Calculated properties

* F3 Li4 O2 (space group C2/m): r2SCAN volume per atom 8.9 A^3/atom
* Ga5 K1 O16 Sn8 (space group I-4), gap: G0W0, wavelength: 589, thickness: 500: r2SCAN with independent particles and G0W0's gap, at 589 nm refractive index n at 589 nm (below the direct band gap) 1.86, birefringence at 589 nm (if below the direct band gap) 0.014
* Li1 P2 Rh2 (space group P-4m2): r2SCAN D_calc 5.11 g cm⁻³, cohesive energy 4.58 eV atom⁻¹, density of states at the Fermi energy 0.275 per eV per atom
* Ge1 H3 Rb1 (space group R3m): r2SCAN volume per atom 21.0 A^3/atom
* Ca1 La2 O4 (space group Fd-3m): r2SCAN net magnetization 0.00 Bohr magnetons per atom
* Dy2 S6 Sc3 (space group C2/m): r2SCAN (remark: 4f levels left out) computed bandgap 0.00 eV
* TlBiS2 (space group R-3m): r2SCAN+rVV10 hole effective mass in the heaviest direction 0.33 m0, separation ΔE between the top valence band and the next lower band at the hole band edge 1.79 eV, smallest splitting between the lowest and next conduction bands near the conduction band minimum 1.35 eV, minimum splitting between the top two valence bands near the VBM 1.68 eV, largest effective mass of either carrier type along any direction 0.33 m0
* Ge1 Pt1 S1 (space group Pmn21), temperature: 300: Boltzmann equation in PET-OMAD (on a structure that the potential relaxed and DFT didn't) direction-averaged lattice thermal conductivity at 300 K from the phonon BTE with a machine-learning interatomic potential 31.90 W/(m K), κ_L along the highest-κ_L direction (BTE, MLIP, 300 K) 37.60 W/(m K), min. principal κ_L (300 K, BTE, MLIP) 24.3 W/(m K), κ_L anisotropy (max/min) at 300 K from the phonon BTE with an ML potential 1.55, average lattice thermal conductivity without isotope scattering at 300 K from the Boltzmann transport equation with a machine-learned interatomic potential 33.20 W/(m K), MLIP-BTE average phonon linewidth normalized by frequency at 300 K 0.3 %
* As1 B1 O4 (space group P-43n): r2SCAN D_calc 2.93 g cm⁻³, ΔE vs. competing phases 26 meV/atom, cohesive energy 5.20 eV atom⁻¹ [measured: As1 B1 O4 (phase not stated): density 3.64 g/cm³ (tetragonal)]
* S2 Si1 (space group I4/mcm): r2SCAN+D3 E_form -0.74 eV atom⁻¹ [measured: S2 Si1 (Ibam): formation enthalpy -250.6 kJ/mol (298 K)]
* Cs3 I5 K1 Rb1 (space group R3m): G₀W₀@r2SCAN (with r2SCAN's spin-orbit coupling added) smallest direct bandgap in single-shot GW (G₀W₀) with spin–orbit effects 5.91 eV, lowest direct bandgap relative to the fundamental bandgap (one-shot GW with spin-orbit interaction) 0.00 eV
* Pt1 W1 (space group Pmma): r2SCAN lowest plasma frequency ω_p along any direction 3.13 eV, largest principal value of the plasma frequency tensor 6.56 eV, rms Fermi velocity 5.11 10⁵ m/s, ρλ 10.6 10⁻¹⁶ Ω m², product of bulk resistivity and mean free path along the most favourable axis 7.6 10⁻¹⁶ Ω m², product of bulk resistivity and mean free path along the least favourable axis 23.4 10⁻¹⁶ Ω m²
* Ca1 Mn2 P2 (space group P-3m1): r2SCAN+rVV10 volume per atom 19.3 A^3/atom
* Be2 Re1 (space group P63/mmc): r2SCAN D_calc 11.61 g cm⁻³, ΔE vs. competing phases -208 meV/atom, cohesive energy 5.45 eV atom⁻¹, density of states at the Fermi energy 0.33 per eV per atom [measured: density 11.632 g/cm³ (X-ray density)]
* KAgCl2 (space group P4/mmm), temperature: 300, carriers: holes, doping: 19: r2SCAN hole mobility μ_h at 300 K along the second-highest-mobility axis (AMSET) 13 cm²/(V s), Fröhlich scattering fraction for holes in the impurity-free crystal at 300 K 94 %, hole mobility at p = 10¹⁹ cm⁻³ and 300 K (AMSET) 17 cm²/(V s), AMSET-predicted p-type electrical conductivity at a carrier density of 10¹⁹ cm⁻³ and T = 300 K 27 S/cm, peak p-type ZT at 300 K with an assumed lattice thermal conductivity 0.25, DP constant for holes 5.0 eV
* Ba1 Li1 Pb1 Sn1 (space group Cmcm): PBEsol 300 K nanowire resistivity for a square cross section 8 nm on a side 44.7 uOhm cm